First-principles data

interstitial O2 in amorphous InGaZnO_x (In:Ga:Zn = 3:1:2); HSE06 (remark: a learned potential made the glass; not checked against measurements, and a related check on crystals missed); SD of ε(0/-1) over sites next to voids 0.43 eV